First-principles data

* Mg2Pd3Sb in P-3m1: OFR2 formation energy -0.61 eV per atom